We ran r²SCAN+rVV10 on a free-standing ZrO2 slab (parent phase: tetragonal P42/nmc, orientation: (110), cation layers: 6) (indexing cell: 3.6 × 3.6 × 5.2 Å, adsorbate: O (as peroxide), coverage per face: 1 O per 26 Å² cell) (remark: not checked against measurements) and found that its bulk energy difference ΔE, parent phase minus monoclinic (P21/c) phase is 60.9 meV per cation.
We ran LDA on r²SCAN+rVV10 geometries on an unsupported 5-cation-layer (111) slab cleaved from ferroelectric o-Hf0.5Zr0.5O2 (Pca21) (c as the polar axis, Hf layers alternating with Zr layers, each surface carrying 4 adsorbed HF per 45 Å²) (remark: not checked against measurements) and found that its bulk energy difference ΔE, parent phase minus monoclinic (P21/c) phase is 43.3 meV per cation.
When an unsupported 8-cation-layer (011) slab cleaved from ferroelectric o-HfO2 (Pca21) (polar c axis, 1×2 supercell, 1 F⁻ adsorbed on the positive surface and as many O replaced by F on the negative surface per 74 Å² cell) is calculated with one-shot HSE06 on r²SCAN+rVV10 orbitals and geometries (remark: not checked against measurements), the bulk energy difference ΔE, parent phase minus monoclinic (P21/c) phase is 71.9 meV per cation.